DFT results

* Pt5Ag3 in Amm2, +1% biaxial strain in the (001) plane: EAM (force field) energy relative to the unstrained cell 2.614 meV/atom, mean in-plane stress, positive in tension 2.757 GPa
* Mg3Hg2STe4 in R3m, +3% uniaxial strain along [1-100]: WC energy relative to the unstrained cell 3.462 meV/atom, uniaxial stress, positive in tension 1.171 GPa
* Co4PtNi4 in I4/mmm, +1.2% uniaxial strain along [100]: SevenNet-l3i5 (machine-learned potential) energy relative to the unstrained cell 1.337 meV/atom, uniaxial stress, positive in tension 3.057 GPa
* Ag5Si in Amm2, +2% uniaxial strain along [100]: PET-MAD-S 1.6 (machine-learned potential) energy relative to the unstrained cell 2.253 meV/atom, uniaxial stress, positive in tension 1.998 GPa
* BaGeAs2O8 in C2/m, +1.6% biaxial strain in the (001) plane: PET-OMAD-S+D3(BJ) (machine-learned potential) energy relative to the unstrained cell 3.821 meV/atom, mean in-plane stress, positive in tension 2.725 GPa
* α-copper gallium oxide, +1.5% uniaxial strain along [11-20], other dimensions held: PET-OMat-S (machine-learned potential) energy relative to the unstrained cell 1.595 meV/atom, uniaxial stress, positive in tension 2.977 GPa
* Ag15P4S16Cl3 in I-43d, +3% biaxial strain in the (110) plane: r2SCAN (remark: doubtful: the cells may differ in a second way, such as a distortion that only some of them made, so their differences needn't come from the stated change) energy relative to the unstrained cell 4.448 meV/atom, mean in-plane stress, positive in tension 1.444 GPa
* Cu2HfSSe2 in C2/m, +2.4% uniaxial strain along [010]: BEEF-vdW energy relative to the unstrained cell 3.044 meV/atom, uniaxial stress, positive in tension 1.956 GPa
* KClF6 in R-3m, +0.8% biaxial strain in the (11-20) plane: r2SCAN energy relative to the unstrained cell -0.185 meV/atom, mean in-plane stress, positive in tension 0.336 GPa
* Hf3NbCN2 in Imm2, -1% uniaxial strain along [001]: PET-OMAD-S (machine-learned potential) energy relative to the unstrained cell 1.480 meV/atom, uniaxial stress, positive in tension -3.797 GPa
* La2PbI2 in R-3m, +0.5% biaxial strain in the (001) plane: PET-OMat-S+D3(BJ) (machine-learned potential) energy relative to the unstrained cell 0.220 meV/atom, mean in-plane stress, positive in tension 0.179 GPa
* digallium pentatelluride in I4/m, +2.25% shear strain between [001] and [100]: AM05 energy relative to the unstrained cell 0.871 meV/atom, shear stress 0.378 GPa
* WMoS3Se, sheet, +1% uniaxial strain in its plane, at right angles to a shortest lattice vector: GFN1-xTB (tight binding) energy relative to the unstrained cell 0.870 meV/atom, uniaxial stress, positive in tension 0.897 N/m
* Sn3HfSSe7 in Cm, -0.5% uniaxial strain along [010]: r2SCAN+rVV10 energy relative to the unstrained cell 0.227 meV/atom, uniaxial stress, positive in tension -0.571 GPa
* tetragonal indium monotelluride, -2.4% biaxial strain in the (100) plane, other dimensions held: PET-OMat-S (machine-learned potential) energy relative to the unstrained cell 6.437 meV/atom, mean in-plane stress, positive in tension -1.354 GPa
* CaGe2O5 in P-1, +3% biaxial strain in the (010) plane: PET-MAD-S 1.6 (machine-learned potential) energy relative to the unstrained cell 17.68 meV/atom, mean in-plane stress, positive in tension 7.977 GPa